Computed values

Within r²SCAN, GaIn3P3Sb (Cm) (remark: without LO-TO splitting) is found to have a maximum zone-center phonon frequency (no LO-TO splitting) of 341 1/cm.
Ag4NaBr5 (I4/mmm) ((001)-plane biaxial strain: +0.8%) was studied in GGA-PBEsol (remark: without LO-TO splitting), where its maximum zone-center phonon frequency (no LO-TO splitting) equals 171 1/cm.
Within r²SCAN, GaZn2CuTe4 (I-42m) (remark: without LO-TO splitting) is found to have a maximum zone-center phonon frequency (no LO-TO splitting) of 201 1/cm.
SnGe6Si (I-4) (+3% biaxial strain in the (001) plane) was studied in SevenNet-0 (machine-learned potential) (remark: without LO-TO splitting), where its maximum zone-center phonon frequency (no LO-TO splitting) equals 292 1/cm.